Calculated properties

1. BaAs<sub>2</sub>Te<sub>2</sub>Se<sub>6</sub> (P-1): GLLB-SC calculated smallest direct gap 1.522 eV
2. Sr<sub>4</sub>Pd<sub>3</sub>AuZn<sub>4</sub> (Pm): r²SCAN+D3(BJ) cell volume per atom 22.0 Å^3/atom
3. CaAu<sub>2</sub>AgAl<sub>2</sub> (P-3m1), (10-10)-oriented surface, 7.7 Å thick: SevenNet-0 (machine-learned potential) surface energy γ 1.03 J/m2
4. NaCaCoH<sub>6</sub> (F-43m), (1 1 0)-oriented surface, 9.8 Å thick: TASK electron affinity (EA) 2.05 eV
5. Pt<sub>5</sub>Ni<sub>4</sub>Cu (P4/mmm): r²SCAN+rVV10 density of states within about 0.2 eV of the Fermi energy 0.899 states/eV per atom, spin polarization near E<sub>F</sub> -58.62 %, largest local spin magnetic moment μ<sub>spin</sub> 1.003 Bohr magnetons
6. K2HgSnSe4 (I-42m), neutral Se vacancy, 32-atom cell: r²SCAN average outward movement of the atoms coordinating the defect site 0.115 Å, maximum host-atom displacement 0.775 Å
7. Yb<sub>5</sub>Si<sub>3</sub> (P6<sub>3</sub>/mcm): PET-OMat-S (machine-learned potential) second-order elastic constant C<sub>44</sub> 50.46 GPa, Poisson's ratio (Hill) 0.204, longitudinal wave velocity of the polycrystalline aggregate 4.293 km/s, polycrystalline transverse sound velocity 2.618 km/s, Θ<sub>D</sub> (elastic) 302.4 K
8. ordered V<sub>2</sub>In<sub>0.5</sub>Al<sub>0.5</sub>C (P-6m2), point defect Si<sub>In</sub>, 1/4 substitution: GGA-PBEsol density of states within about 0.4 eV of the Fermi energy 0.593 states/eV per atom
9. KCrO<sub>2</sub> (P6<sub>3</sub>/mmc), neutral point defect V<sub>O</sub>, 32-site supercell: vdW-DF-cx (remark: not the ground state) M<sub>tot</sub> per cell 24 Bohr magnetons, largest local spin magnetic moment μ<sub>spin</sub> 2.801 Bohr magnetons
10. Cr<sub>3</sub>Ni (Pm-3n): r²SCAN a 4.459 Å
11. SrIn<sub>2</sub>Bi (Pmmn), (1 0 0)-oriented surface, 9.7 Å thick: GGA-PBEsol calculated band gap 0.00 eV
12. PdTl<sub>2</sub>F<sub>6</sub> (P-3m1), (10-10)-oriented surface, 10.2 Å thick: HSE06 calculated smallest direct gap 3.744 eV
13. TaNbMoP3 (Cm): GGA-PBEsol cell volume per atom 15.0 Å^3/atom
14. MgLaAgIn (F-43m), Pb substituting for In, 1 in 8: HLE17 density of states within about 0.4 eV of the Fermi energy 1.032 states/eV per atom
15. ordered Cd<sub>0.2</sub>Hg<sub>0.4</sub>Zn<sub>0.4</sub>S (R3m): r²SCAN+SOC (remark: doubtful: it includes the strain energy of another functional's geometry) formation energy -0.63 eV atom⁻¹
16. Ru<sub>3</sub>WNi<sub>2</sub>Cu<sub>2</sub>Al<sub>8</sub> (Fmmm): r²SCAN (remark: doubtful: the cell and its end members may not have kept one structure) Ru<sub>2</sub>NiCuAl<sub>4</sub>–W<sub>2</sub>NiCuAl<sub>4</sub> mixing energy (Pmmm endmembers as reference) 74.37 meV/atom